## InGaZnO₄ in the amorphous phase, In atom (with a share of the trapped electrons; neighbours O at 2.15, 2.20, 2.35 and 2.37 Å; nearest metal Zn at 2.88 Å; 1.84 Å from the defect) at an O vacancy (charge 0; the missing O was bonded to 2 In and 1 Zn; nearest metals Zn at 1.7 Å, In at 1.8 Å, In at 2.2 Å, Zn at 2.7 Å and Zn at 3.1 Å)
LAK ΔSCF on r²SCAN geometries results
remark: not checked against measurements; a learned potential made the glass
In 3d BE shift vs. mean In BE of the defect-free film: -0.14 eV